hexagonal Cs5Y6CuSe12 (P-62m, hexagonal) by r²SCAN+rVV10 → elongation of the equilibrium shape 1, flatness of the equilibrium shape 1.21, share of the equilibrium shape on its main form of face 33 %, mean surface energy of the equilibrium shape 0.55 J/m², formation energy of a 5 nm particle -1.771 eV per atom, sphericity of the equilibrium shape 0.91
tetragonal CsHf2N3 (I4/mmm, tetragonal) by DFT (r2SCAN) (remark: with most of the surface rearranged) → elongation of the equilibrium shape 1, flatness of the equilibrium shape 1.16, share of the equilibrium shape on its main form of face 49 %, mean surface energy of the equilibrium shape 0.95 J/m², formation energy of a 5 nm particle -1.310 eV per atom, sphericity of the equilibrium shape 0.91
monoclinic Cs4Ga3BTe8 (Cc, monoclinic) by r²SCAN+rVV10 → elongation of the equilibrium shape 1.01
rhombohedral Mn3C2 (R-3c, rhombohedral) by DFT (r2SCAN) → elongation of the equilibrium shape 1.06, flatness of the equilibrium shape 1, share of the equilibrium shape on its main form of face 41 %, mean surface energy of the equilibrium shape 1.88 J/m², formation energy of a 5 nm particle 0.135 eV per atom, sphericity of the equilibrium shape 0.94
trigonal CsHf6Zr3N12 (P-31m, trigonal) by DFT (r2SCAN) → elongation of the equilibrium shape 1, flatness of the equilibrium shape 6.25, share of the equilibrium shape on its main form of face 75 %, mean surface energy of the equilibrium shape 0.51 J/m², formation energy of a 5 nm particle -1.535 eV per atom, sphericity of the equilibrium shape 0.56
hexagonal YHf3N4 (P63/mmc, hexagonal) by DFT (r2SCAN) → elongation of the equilibrium shape 1.16, flatness of the equilibrium shape 1, share of the equilibrium shape on its main form of face 37 %, mean surface energy of the equilibrium shape 1.95 J/m², formation energy of a 5 nm particle -1.720 eV per atom, sphericity of the equilibrium shape 0.94
Ba4Nb6O13 (P4mm) by DFT (r2SCAN) → elongation of the equilibrium shape 1, flatness of the equilibrium shape 4.51, share of the equilibrium shape on its main form of face 70 %, mean surface energy of the equilibrium shape 0.55 J/m², formation energy of a 5 nm particle -2.700 eV per atom, sphericity of the equilibrium shape 0.64
Cs2Ca6Au2PbSb3 (P4mm) by r²SCAN+rVV10 → elongation of the equilibrium shape 1, flatness of the equilibrium shape 3.26, share of the equilibrium shape on its main form of face 58 %, mean surface energy of the equilibrium shape 0.35 J/m², formation energy of a 5 nm particle -0.757 eV per atom, sphericity of the equilibrium shape 0.74
delafossite silver nickelate (R-3m, rhombohedral) by DFT (r2SCAN) → elongation of the equilibrium shape 1.89, flatness of the equilibrium shape 1, share of the equilibrium shape on its main form of face 85 %, mean surface energy of the equilibrium shape 0.77 J/m², formation energy of a 5 nm particle -0.723 eV per atom, sphericity of the equilibrium shape 0.80
Ba2CaPd3O6 (Fmmm) by r²SCAN+rVV10 → elongation of the equilibrium shape 1.14, flatness of the equilibrium shape 1.05, share of the equilibrium shape on its main form of face 65 %, mean surface energy of the equilibrium shape 1.18 J/m², formation energy of a 5 nm particle -1.783 eV per atom, sphericity of the equilibrium shape 0.92
tetragonal MgGa2GeN4 (I-42m, tetragonal) by DFT (r2SCAN) → elongation of the equilibrium shape 1, flatness of the equilibrium shape 1, share of the equilibrium shape on its main form of face 63 %, mean surface energy of the equilibrium shape 2.02 J/m², formation energy of a 5 nm particle -0.478 eV per atom, sphericity of the equilibrium shape 0.91
cubic Li4Sn (P213, cubic) by r²SCAN+rVV10 → elongation of the equilibrium shape 1, flatness of the equilibrium shape 1, share of the equilibrium shape on its main form of face 38 %, mean surface energy of the equilibrium shape 0.65 J/m², formation energy of a 5 nm particle -0.280 eV per atom, sphericity of the equilibrium shape 0.95
rhombohedral Lu6WO12 (R-3, rhombohedral) by DFT (r2SCAN) → elongation of the equilibrium shape 1, flatness of the equilibrium shape 1.18, share of the equilibrium shape on its main form of face 63 %, mean surface energy of the equilibrium shape 1.08 J/m², formation energy of a 5 nm particle -3.475 eV per atom, sphericity of the equilibrium shape 0.86
orthorhombic Ho6AsP4 (Cmcm, orthorhombic) by DFT (r2SCAN) → elongation of the equilibrium shape 1.04, flatness of the equilibrium shape 1.03, share of the equilibrium shape on its main form of face 49 %, mean surface energy of the equilibrium shape 0.99 J/m², formation energy of a 5 nm particle -1.493 eV per atom, sphericity of the equilibrium shape 0.87
orthorhombic Ag2HgSnTe4 (Pmn21, orthorhombic) by r²SCAN+rVV10 → elongation of the equilibrium shape 1.6, flatness of the equilibrium shape 1.18, share of the equilibrium shape on its main form of face 54 %, mean surface energy of the equilibrium shape 0.28 J/m², formation energy of a 5 nm particle -0.057 eV per atom, sphericity of the equilibrium shape 0.86
trigonal AgMnTeO6 (P-31c, trigonal) by DFT (r2SCAN) → elongation of the equilibrium shape 1, flatness of the equilibrium shape 1.7, mean surface energy of the equilibrium shape 0.77 J/m², formation energy of a 5 nm particle -1.076 eV per atom, share of the equilibrium shape on {0001} 19 %
tetragonal ordered Ba0.5Sr0.5Ca2Ru4Si4 (P-42m, tetragonal) by DFT (r2SCAN) → elongation of the equilibrium shape 1.03, flatness of the equilibrium shape 1, mean surface energy of the equilibrium shape 1.45 J/m², formation energy of a 5 nm particle -0.432 eV per atom, sphericity of the equilibrium shape 0.97
monoclinic Cu2CdSnSe3S (Cm, monoclinic) by r²SCAN+rVV10 → elongation of the equilibrium shape 1, flatness of the equilibrium shape 1.38, share of the equilibrium shape on its main form of face 24 %, mean surface energy of the equilibrium shape 0.55 J/m², formation energy of a 5 nm particle -0.354 eV per atom, sphericity of the equilibrium shape 0.93
triclinic CsTlZnB2O5 (P1, triclinic) by DFT (r2SCAN) → elongation of the equilibrium shape 1.42, share of the equilibrium shape on its main form of face 51 %
tetragonal ordered Cs0.5Rb0.5LaThTiO6 (P4mm, tetragonal) by DFT (r2SCAN) → elongation of the equilibrium shape 1, share of the equilibrium shape on its main form of face 79 %
InSi18As6 (P1) by DFT (r2SCAN) → elongation of the equilibrium shape 1.07, flatness of the equilibrium shape 1.13, share of the equilibrium shape on its main form of face 24 %, mean surface energy of the equilibrium shape 0.97 J/m², formation energy of a 5 nm particle 0.155 eV per atom, sphericity of the equilibrium shape 0.93
M-YTaO4 (C2/c) by DFT (r2SCAN) → elongation of the equilibrium shape 1.17, flatness of the equilibrium shape 1.39, share of the equilibrium shape on its main form of face 32 %, mean surface energy of the equilibrium shape 1.10 J/m², formation energy of a 5 nm particle -3.449 eV per atom, sphericity of the equilibrium shape 0.90
rhombohedral Bi6WO12 (R-3, rhombohedral) by r²SCAN+rVV10 → elongation of the equilibrium shape 1.42, flatness of the equilibrium shape 1, share of the equilibrium shape on its main form of face 33 %, mean surface energy of the equilibrium shape 0.53 J/m², formation energy of a 5 nm particle -1.528 eV per atom, sphericity of the equilibrium shape 0.92
Cu2FeInSe4 (I-42m) by r²SCAN+rVV10 → elongation of the equilibrium shape 1, flatness of the equilibrium shape 1.28, mean surface energy of the equilibrium shape 0.58 J/m², formation energy of a 5 nm particle -0.311 eV per atom
rhombohedral NaSc36As32Te8 (R-3m, rhombohedral) by r²SCAN+rVV10 → elongation of the equilibrium shape 1, flatness of the equilibrium shape 4.05, share of the equilibrium shape on its main form of face 63 %, mean surface energy of the equilibrium shape 0.44 J/m², formation energy of a 5 nm particle -1.413 eV per atom, sphericity of the equilibrium shape 0.63
orthorhombic SrPb2Bi2 (Cmcm, orthorhombic) by r²SCAN+rVV10 → elongation of the equilibrium shape 1.01, flatness of the equilibrium shape 1.24, share of the equilibrium shape on its main form of face 26 %, mean surface energy of the equilibrium shape 0.50 J/m², formation energy of a 5 nm particle -0.281 eV per atom, sphericity of the equilibrium shape 0.94
trigonal RbNa2Al4Ti6N13 (P3m1, trigonal) by r²SCAN+rVV10 → elongation of the equilibrium shape 1, share of the equilibrium shape on its main form of face 60 %, formation energy of a 5 nm particle -1.398 eV per atom, sphericity of the equilibrium shape 0.72
triclinic GdNb2O6 (P-1, triclinic) by DFT (r2SCAN) → elongation of the equilibrium shape 1.37, flatness of the equilibrium shape 1.05, share of the equilibrium shape on its main form of face 21 %, mean surface energy of the equilibrium shape 0.88 J/m², formation energy of a 5 nm particle -3.017 eV per atom, sphericity of the equilibrium shape 0.90
monoclinic CsRb5BaBi4Zr4O18 (P2/m, monoclinic) by DFT (r2SCAN) (remark: with most of the surface rearranged) → elongation of the equilibrium shape 1.29, flatness of the equilibrium shape 2.37, share of the equilibrium shape on its main form of face 34 %, mean surface energy of the equilibrium shape 0.46 J/m², formation energy of a 5 nm particle -2.251 eV per atom
monoclinic CsAsSeS5 (P21/m, monoclinic) by r²SCAN+rVV10 → elongation of the equilibrium shape 1.12, flatness of the equilibrium shape 1.31, share of the equilibrium shape on its main form of face 21 %, mean surface energy of the equilibrium shape 0.16 J/m², formation energy of a 5 nm particle -0.345 eV per atom, sphericity of the equilibrium shape 0.91
BaZn2O3 (Immm) by DFT (r2SCAN) → elongation of the equilibrium shape 1.04, flatness of the equilibrium shape 1.21, share of the equilibrium shape on its main form of face 22 %, mean surface energy of the equilibrium shape 0.91 J/m², formation energy of a 5 nm particle -1.936 eV per atom, sphericity of the equilibrium shape 0.96
tetragonal Ho5Os4Ge10 (P4/mbm, tetragonal) by DFT (r2SCAN) → elongation of the equilibrium shape 1.03, flatness of the equilibrium shape 1, share of the equilibrium shape on its main form of face 38 %, mean surface energy of the equilibrium shape 1.42 J/m², formation energy of a 5 nm particle -0.390 eV per atom, sphericity of the equilibrium shape 0.97